Crystal; Symmetry; Case; Theory; Remark; Change of the net moment by a vacancy [μB]
Li2SnN2; P-3m1; neutral N vacancy; DFT (r2SCAN); -; 1
wurtzite-derived Zn2PN3; -; neutral Zn vacancy; r2SCAN+rVV10; -; 2
orthorhombic gallium ferrite; Pna21; neutral Fe vacancy; r2SCAN+U; -; 4
ScCrO3 (scandium chromite); R-3; neutral Sc vacancy; DFT (r2SCAN); -; 2.98
Zr3Al4C6; R-3m; neutral C vacancy; DFT (r2SCAN); -; 0.00
Ba3Ga2O6; I4/mmm; neutral O vacancy; DFT (r2SCAN); -; 0.00
Tm3Ru2Ga9; Immm; neutral Tm vacancy; DFT (r2SCAN); 4f moments left out; 0.00
LiVSiO4; Pnma; neutral Si vacancy; r2SCAN+U; -; -4
Mg2ScCr3S8; R-3m; neutral Cr vacancy; DFT (r2SCAN); -; 6
Sc3AgGa2; P-3m1; neutral Sc vacancy; DFT (r2SCAN); -; 0.00
CaMgPd; Pnma; neutral Ca vacancy; DFT (r2SCAN); -; 0.00
In2Ti5N3; R-3m; neutral N vacancy; DFT (r2SCAN); -; 0.00
MnPt4Cu3; I4/mmm; neutral Mn vacancy; DFT (r2SCAN); -; 4.67
Ac3N2; R-3m; neutral N vacancy; DFT (r2SCAN); -; 0.00
Ti3SnO8; P2; neutral O vacancy; DFT (r2SCAN); -; 0.00
ternary skutterudite Ge3Ir2S3; R-3; neutral S vacancy; DFT (r2SCAN); -; 0.00
Ba3Al3N5; P-1; neutral N vacancy; DFT (r2SCAN); -; 1
Al2Hf5N3; R-3m; neutral N vacancy; DFT (r2SCAN); -; 0.00
AgMg2GaS4; I-42m; neutral Mg vacancy; DFT (r2SCAN); -; 2
K2CeMnO4; P2/c; neutral Mn vacancy; r2SCAN+U; -; 7
In4SbSe3; I4/mmm; neutral In vacancy; r2SCAN+rVV10; -; 0.00
Ba2ThHf6O16; R-3; neutral O vacancy; DFT (r2SCAN); -; 0.00
K2Cd2O3; P21/c; neutral Cd vacancy; DFT (r2SCAN); -; 0.00
Li2CaGd3Ru2O12; P1; neutral O vacancy; DFT (r2SCAN); -; 0.79
ScTi2N3; Immm; neutral N vacancy; DFT (r2SCAN); -; 0.00
Mo2AlC MAX phase; P63/mmc; neutral C vacancy; DFT (r2SCAN); -; 0.00
ZrTiNbN4; Amm2; neutral N vacancy; DFT (r2SCAN); -; 0.00
Ba5Ga6O14; Cmc21; neutral O vacancy; DFT (r2SCAN); -; 0.00
BaAgInSn2; I4mm; neutral Sn vacancy; r2SCAN+rVV10; -; 0.00
BaAl2O(BO3)2; R32; neutral O vacancy; DFT (r2SCAN); -; 0.00
weberite-type cadmium pyroantimonate; -; neutral O vacancy; hybrid DFT (HSE06); -; 0.00
Pd2Ga; Pnma; neutral Pd vacancy; DFT (r2SCAN); -; 0.00